{"formula": "Dy3CS2", "sg": "No. 71", "xc": "anisotropic Eliashberg theory in r²SCAN", "superconducting temperature by anisotropic Eliashberg theory in r2SCAN, with any correction for spin-orbit coupling [K]": 0.4}
{"formula": "Ti3MgN4", "sg": "No. 65", "xc": "anisotropic Eliashberg theory in r²SCAN", "superconducting temperature by anisotropic Eliashberg theory in r2SCAN, with any correction for spin-orbit coupling [K]": 6.1}
{"formula": "Zr4SiC3", "sg": "No. 194", "xc": "anisotropic Eliashberg theory in r²SCAN", "superconducting temperature by anisotropic Eliashberg theory in r2SCAN, with any correction for spin-orbit coupling [K]": 1.6}
{"formula": "perovskite NbCaO3", "xc": "anisotropic Eliashberg theory in r²SCAN", "superconducting temperature by anisotropic Eliashberg theory in r2SCAN, with any correction for spin-orbit coupling [K]": 0.2}
{"formula": "InGeO2", "sg": "R3m", "xc": "anisotropic Eliashberg theory in r²SCAN", "superconducting temperature by anisotropic Eliashberg theory in r2SCAN, with any correction for spin-orbit coupling [K]": 10.3}
{"formula": "TcSi", "sg": "P213", "xc": "anisotropic Eliashberg theory in r²SCAN", "superconducting temperature by anisotropic Eliashberg theory in r2SCAN, with any correction for spin-orbit coupling [K]": 3.0}
{"formula": "Al2Nb3", "sg": "No. 127", "xc": "anisotropic Eliashberg theory in r²SCAN", "superconducting temperature by anisotropic Eliashberg theory in r2SCAN, with any correction for spin-orbit coupling [K]": 0.0}
{"formula": "AgY", "sg": "No. 221", "xc": "anisotropic Eliashberg theory in r²SCAN", "superconducting temperature by anisotropic Eliashberg theory in r2SCAN, with any correction for spin-orbit coupling [K]": 0.0}
{"formula": "Nb3Se2", "sg": "No. 139", "xc": "anisotropic Eliashberg theory in r²SCAN", "superconducting temperature by anisotropic Eliashberg theory in r2SCAN, with any correction for spin-orbit coupling [K]": 0.4}
{"formula": "Ti6C4As", "sg": "No. 63", "xc": "anisotropic Eliashberg theory in r²SCAN", "superconducting temperature by anisotropic Eliashberg theory in r2SCAN, with any correction for spin-orbit coupling [K]": 0.0}
{"formula": "MAX-phase Ti2GeC", "case": "spin-orbit: if heavy", "xc": "anisotropic Eliashberg theory in r²SCAN", "superconducting temperature by anisotropic Eliashberg theory in r2SCAN, with any correction for spin-orbit coupling [K]": 0.5}
{"formula": "Ag2Pd6P", "sg": "No. 225", "xc": "anisotropic Eliashberg theory in r²SCAN", "superconducting temperature by anisotropic Eliashberg theory in r2SCAN, with any correction for spin-orbit coupling [K]": 0.0}
{"formula": "ZnHo5Se4", "sg": "No. 87", "xc": "anisotropic Eliashberg theory in r²SCAN", "superconducting temperature by anisotropic Eliashberg theory in r2SCAN, with any correction for spin-orbit coupling [K]": 0.0}
{"formula": "RhAs", "sg": "Pnma", "xc": "anisotropic Eliashberg theory in r²SCAN", "superconducting temperature by anisotropic Eliashberg theory in r2SCAN, with any correction for spin-orbit coupling [K]": 0.7}
{"formula": "NbGa3", "sg": "I4/mmm", "xc": "anisotropic Eliashberg theory in r²SCAN", "superconducting temperature by anisotropic Eliashberg theory in r2SCAN, with any correction for spin-orbit coupling [K]": 0.0}
{"formula": "Ti2Zr2C3", "sg": "No. 12", "xc": "anisotropic Eliashberg theory in r²SCAN", "superconducting temperature by anisotropic Eliashberg theory in r2SCAN, with any correction for spin-orbit coupling [K]": 0.0}
{"formula": "AlTi3C2", "sg": "No. 194", "xc": "anisotropic Eliashberg theory in r²SCAN", "superconducting temperature by anisotropic Eliashberg theory in r2SCAN, with any correction for spin-orbit coupling [K]": 0.0}
{"formula": "CuSc3Ge3", "sg": "No. 12", "xc": "anisotropic Eliashberg theory in r²SCAN", "superconducting temperature by anisotropic Eliashberg theory in r2SCAN, with any correction for spin-orbit coupling [K]": 0.0}
{"formula": "Cu2PdCa2", "sg": "No. 71", "xc": "anisotropic Eliashberg theory in r²SCAN", "superconducting temperature by anisotropic Eliashberg theory in r2SCAN, with any correction for spin-orbit coupling [K]": 0.0}
{"formula": "Ga3PdLa2", "sg": "No. 26", "case": "spin-orbit: if heavy", "xc": "anisotropic Eliashberg theory in r²SCAN", "superconducting temperature by anisotropic Eliashberg theory in r2SCAN, with any correction for spin-orbit coupling [K]": 3.3}
{"formula": "LiSc5Cd6", "sg": "Immm", "xc": "anisotropic Eliashberg theory in r²SCAN", "superconducting temperature by anisotropic Eliashberg theory in r2SCAN, with any correction for spin-orbit coupling [K]": 0.0}
{"formula": "CdAg7", "sg": "No. 225", "xc": "anisotropic Eliashberg theory in r²SCAN", "superconducting temperature by anisotropic Eliashberg theory in r2SCAN, with any correction for spin-orbit coupling [K]": 0.0}
{"formula": "In3CdY4", "sg": "No. 123", "xc": "anisotropic Eliashberg theory in r²SCAN", "superconducting temperature by anisotropic Eliashberg theory in r2SCAN, with any correction for spin-orbit coupling [K]": 0.0}
{"formula": "rocksalt InP", "sg": "No. 225", "xc": "anisotropic Eliashberg theory in r²SCAN", "superconducting temperature by anisotropic Eliashberg theory in r2SCAN, with any correction for spin-orbit coupling [K]": 14.0}
{"formula": "delta′-Ti2N", "xc": "anisotropic Eliashberg theory in r²SCAN", "superconducting temperature by anisotropic Eliashberg theory in r2SCAN, with any correction for spin-orbit coupling [K]": 0.1}
{"formula": "Ga2Mg4Ca", "sg": "No. 136", "xc": "anisotropic Eliashberg theory in r²SCAN", "superconducting temperature by anisotropic Eliashberg theory in r2SCAN, with any correction for spin-orbit coupling [K]": 1.7}
{"formula": "PdSi", "sg": "P213", "xc": "anisotropic Eliashberg theory in r²SCAN", "superconducting temperature by anisotropic Eliashberg theory in r2SCAN, with any correction for spin-orbit coupling [K]": 0.1}